First-principles data

| formula | symmetry | functional | result |
|---|---|---|---|
| Ce(AsO4)F | No. 62 | DFT-r2SCAN | electrons per atom (filled shells, As 4p) 1.1; band centre from the valence band top (filled shells, As 4p) -4.19 eV; electrons per atom (filled shells, O 2p) 4.8; band centre from the valence band top (filled shells, O 2p) -1.85 eV; electrons per atom (filled shells, F 2p) 5.4; band centre from the valence band top (filled shells, F 2p) -2.53 eV |
| Mg2HfPt | No. 216 | DFT-r2SCAN | electrons per atom (filled shells, Hf 5d) 3.7; band centre from the valence band top (filled shells, Hf 5d) -1.86 eV; electrons per atom (filled shells, Pt 5d) 9.0; band centre from the valence band top (filled shells, Pt 5d) -3.61 eV |
| ThSnI6 | P-31c | r2SCAN+rVV10 shifted to the HSE06 gap | theoretical onset above band gap 0.37 eV; onset of direct absorption at 10 per μm 2.86 eV; direct absorption at 589 nm 0.00 per μm; efficiency of an ideal solar cell 0.5 μm thick by direct absorption 7.5 % |
| PrMn7O12 | R-3 | r2SCAN+U | electrons per atom (filled shells, Pr 5d) 1.2; band centre from the Fermi level (filled shells, Pr 5d) -4.73 eV; electrons per atom (filled shells, Mn 3d) 4.9; band centre from the Fermi level (filled shells, Mn 3d) -4.69 eV; electrons per atom (filled shells, O 2p) 5.1; band centre from the Fermi level (filled shells, O 2p) -4.51 eV |